| Formula | Space group | Theory | Result |
|---|---|---|---|
| K2NiF4-type potassium tetrafluorocobaltate(II) | I4/mmm, no. 139 | r2SCAN | calculated band gap 1.80 eV |
| Li₂MgSiSe₄ | I4̄, no. 82 | TASK | calculated excess of the least direct gap over the band gap in TASK 0.00 eV |
| Li₂HgSnTe₄ | I4̄2m, no. 121 | r2SCAN | density 5.31 g/cm³; energy above competing phases -8 meV/atom; cohesive energy 2.57 eV/atom |
| MgAl2GeN4 | I-42m | r2SCAN | formation energy -1.15 eV/atom |